Calculated properties

Task: estimate the r2SCAN result for F on O's site next to Li on Be's site in wurtzite BeO in P63mc (charge 0) (remark: such values missed their lab check, which had only other elements).
Answer: initial-state Be 1s BE shift vs. the perfect crystal (avg. of 3 atoms, 2.2 Å from defect center) 0.67 eV, initial-state Be 1s BE shift vs. the perfect crystal (avg. of 2 atoms, 2.8 Å from defect center) -0.27 eV and initial-state Be 1s BE shift vs. the perfect crystal (avg. of 2 atoms, 3.4 Å from defect center) -0.34 eV